DFT results

DFT-r2SCAN run on Rb2ZrCl2I4 (C2/m), Hf substituting for Zr, 1 in 4 finished: substitution energy = 0.07 eV
DFT-PBEsol run on Al4C5Zr2 (R-3m), lanthanum incorporated on the zirconium sublattice, 1 in 8 finished: substitution energy = 3.71 eV
DFT-HSE06 run on PdSnY (P31m), platinum incorporated on the palladium sublattice (next to 6 Sn and 3 Y), 1 in 9 finished: substitution energy = -0.42 eV
DFT-HSE06 run on Ba3O9W2 (R-3c), hafnium incorporated on the barium sublattice, 1 in 6 (remark: doubtful: it includes the strain energy of another functional's geometry) finished: substitution energy = 3.49 eV
DFT (LDA) run on A15 Nb3Si (Pm-3n), Mn substituting for Nb, 1 in 24 (remark: doubtful: it includes the strain energy of another functional's geometry) finished: substitution energy = 0.12 eV
DFT-r2SCAN run on Ag3BrSe3Te (R3m), arsenic incorporated on the selenium sublattice, 1 in 12 finished: substitution energy = 0.98 eV
PET-MAD-S 1.6 (machine-learned potential) run on CdP2Sn chalcopyrite, bismuth incorporated on the phosphorus sublattice, 1 in 16 finished: substitution energy = 0.89 eV
DFT-r2SCAN run on B2 RhAl (Pm-3m), Pb substituting for Rh, 1 in 16 finished: substitution energy = 6.08 eV
DFT-PBEsol run on MoPt6Ni5 (Cmmm), Fe substituting for Pt (next to 2 Mo, 6 Ni and 4 Pt), 1 in 18 finished: substitution energy = 0.13 eV
r2SCAN+D3(BJ)-ATM run on AuGaTe2 (P1), cadmium incorporated on the gallium sublattice (next to 1 Au and 4 Te), 1 in 8 finished: substitution energy = 0.13 eV
MACE-MPA-0 (machine-learned potential) run on Co2FeSb2Sc (Pmn21), ruthenium incorporated on the iron sublattice, 1 in 4 finished: substitution energy = 0.31 eV
DFT-PBEsol run on Ir5P2Sc2 (P4/mmm), silver incorporated on the iridium sublattice (14-fold site), 1 in 20 finished: substitution energy = 0.40 eV